a short-circuited CoAl/BaTiO3/CoAl (001) heterostructure with Co-terminated CoAl and with BaTiO3 in the tetragonal P4mm phase (BaO-terminated film of 17 cation planes, CoAl electrodes (CsCl structure) coherently strained to the film, sharp interfaces, monodomain) was studied in RPBE on r2SCAN+rVV10 geometries (remark: the same calculation in HSE06 missed its lab check; sensitive to spin; carriers spilled into the film in r2SCAN+rVV10, so barriers and fields reflect a pinned band edge, not the interface), where its n-type SBH (polarization away from the interface) equals 0.46 eV, its E_C − E_F at the interface that the polarisation points towards equals -0.20 eV, its hole barrier Φ_h at the interface with negative bound polarization charge equals 1.43 eV and its hole Schottky barrier height with polarization pointing toward the interface equals 2.09 eV. Within r2SCAN with HSE06 band edges, H on O's site in alpha-NbO2 (I41/a) (on the 16f site with 3 Nb neighbours at a mean 2.04 Å) (remark: a further charge may be stable; this method missed its lab check) is found to have a lowest stable charge state q of 0.00 e. Within rev-vdW-DF2, (Hf_MoV_S) pair in suspended monolayer 2H-MoS2 (remark: not checked against measurements) is found to have a formation energy when neutral (from hcp Hf, bcc Mo and α-S) of 2.50 eV. YRh2Si (P63/mmc) (r2SCAN structure) was studied in r2SCAN, where its ⟨v_F⟩ equals 5.16 ×10⁵ m/s. an isolated neutral Be–Ir atom pair (lowest-lying state found, measured from the free-atom dissociation limit) was studied in scalar-relativistic LDA (remark: not checked against measurements; lacks spin-orbit coupling, which matters here), where its interatomic potential energy U(r) at r = 1.3 Å equals 4.392 eV, its interatomic potential energy U(r) at r = 1.4 Å equals 0.641 eV, its interatomic potential energy U(r) at r = 1.5 Å equals -1.694 eV and its interatomic potential energy U(r) at r = 1.6 Å equals -3.085 eV. The reaction O-H* + Hf(MeCp)2Me(OMe) → O-Hf(MeCp)2(OMe)* + CH4 (Hf(MeCp)2Me(OMe) = methoxo(methyl)bis(methylcyclopentadienyl)hafnium) at a full inhibitor layer of butanethiol (bound by BuSH + OH* → C4H9S* + H2O; 3.3 per nm²), less one molecule per cell, on a-HfO2 slab with 6.7 surface OH per nm² (A = 1.19 nm² per cell) was studied in HSE06-D3(BJ)//r2SCAN+rVV10 (remark: not checked against measurements; one patch of a glass that a learned potential made), where its apparent barrier (transition state vs. separated reactants) equals -0.41 eV, its barrier height measured from the adsorbed state equals 0.60 eV, its inhibitor-induced shift in transition-state energy (inhibited minus uninhibited surface, each at its best site) equals 0.25 eV, its ΔE, separated reactants → adsorbed products equals -2.57 eV and its reaction energy from the separated reactants to the separated products equals -2.50 eV. Within r2SCAN+rVV10, MoO2Cl2 adsorbed on a full inhibitor layer of ethanol (bound by EtOH → C2H5O* + ½ H2; 4.2 per nm²) on clean platinum (111) surface (A = 1.67 nm² per cell) (remark: the reference layer relaxed to a lower form) is found to have a minimum interatomic distance between Mo of the adsorbed molecule and O of the inhibitor layer of 2.19 angstrom, a shortest adsorbate–surface O–Pt distance (O of the adsorbate, Pt of the surface) of 2.05 angstrom, a z(Mo, precursor) − z(top heavy atom, undisturbed layer) of 0.7 angstrom and a Bader net charge of the adsorbate of -0.22 e. The reaction Si-O + H2 → Si-H + H-O of one molecule with one Si-O bond in BPSG with an atomic ratio B:P:Si = 3:2:14 (modeled as Si28B6P4O75) (attack on the Si of one SiO4 unit, at a 1.62 Å bond selected for a low-lying product, leaving O attached to 1 B and 1 Si at an angle of 121°) was studied in PBE0-D3(BJ) on r2SCAN+rVV10 geometries (remark: barely checked against measurements; the glass is a bond-switching model; other bonds change too; probably about 0.2 eV too low, to judge by coupled cluster on molecules), where its E_TS − E(lowest state of the molecule beside the bond) equals 2.21 eV. Within r2SCAN-D4//ωB97X-D3(BJ), the gas-phase dissociative electron attachment e⁻ + Ru(allyl)I(CO)3 → Ru(allyl)(CO)3 + I⁻ (remark: not checked against measurements) is found to have a 0 K thermochemical limit for the reaction of -0.65 eV. Within r2SCAN, a (210) slab of copper (Cu) (Fm-3m) (bulk cleaved between atomic layers separated by 0.80 Å, 16.0 Å slab, 1×1 in-plane cell, outermost Cu after relaxation) is found to have an outward relaxation relative to the bulk-terminated position of -0.13 angstrom, an in-plane shift Δr_∥ from the bulk lattice site of 0.02 angstrom, a partial charge from Bader analysis of 0.00 e and a nearest-neighbor Cu-Cu distance of 2.409 angstrom. Within r2SCAN-D4//ωB97X-D3(BJ), the gas-phase dissociation thiophene → C4H3S (SMILES [c]1ccsc1) + H (remark: not checked against measurements) is found to have a 0 K bond dissociation energy of 4.71 eV. Within r2SCAN+rVV10, the reaction N-H* + Hf(NMe2)4 → N-Hf(NMe2)3* + HNMe2 (Hf(NMe2)4 = tetrakis(dimethylamido)hafnium) at a full inhibitor layer of pivalic acid (bound by tBuCOOH + NH2* → C5H9O2* + NH3; 3.4 per nm²), less one molecule per cell, on amorphous Si3N4 surface with 4.3 NH2 nm⁻² and 4.3 NH nm⁻² (A = 1.16 nm² per cell) (remark: one patch of a glass that a learned potential made; the slab has a lower form) is found to have a smaller reactive H-N separation at the transition state of 1.04 angstrom, a TS H···N distance, longer reacting contact of 2.01 angstrom, a TS Hf–N distance (reacting, shortest of 3) of 2.27 angstrom and a longest of 3 reacting Hf–N distances in the TS geometry of 4.06 angstrom. clean amorphous InGaZnO4 with adsorbed ZrCl4 (non-dissociative adsorption, θ = 0.86 nm⁻²) was studied in RPBE-D3//r2SCAN+rVV10 (remark: not checked against measurements; one small patch, and a learned potential made the glass), where its adsorption energy E_ads (negative = exothermic) equals -2.79 eV. Within PBE0-D3(BJ)//ωB97X-D3(BJ), the gas-phase dissociative electron attachment e⁻ + PCl2(NHtBu) → PCl2⁻ + NHtBu (remark: not checked against measurements) is found to have a 0 K thermochemical limit for the reaction of 1.71 eV. Within LAK on r2SCAN geometries, an O atom (neighbours In at 2.19 Å (which has 6 O), In at 2.25 Å (6 O), In at 2.32 Å (5 O), In at 2.35 Å (5 O); 2.6 Å from the defect) at an O vacancy (charge +1; the missing O was bonded to 3 In; nearest metals In at 1.8 Å, In at 2.3 Å, In at 2.7 Å, In at 3.8 Å and In at 3.9 Å) in amorphous phase of In-Ga-Zn-O with 4:1:1 cation stoichiometry (remark: a learned potential made the glass; it may ionize in a larger cell; this form is never the stable one in HSE06) is found to have a s-projected atomic spin population (PAW sphere) of 0.010 electrons and an on-site p spin magnetisation within the PAW radius of 0.063 electrons. Within PBEsol on HSE06 geometries, Cr on the Ga site in hexagonal gallium(III) nitride (charge 0, spin 3/2, about C1 symmetry, nucleus: Ga with 4 N at 1.95 to 1.96 Å, 3.2 Å from the atom with the most spin, mean of 2 alike) (remark: the isotropic part lacks core polarization) is found to have an isotropic hf interaction constant a of ⁶⁹Ga of 31.9 MHz and a dipolar hyperfine coupling T(⁶⁹Ga) (A∥ = A_iso + 2T) of 1.36 MHz.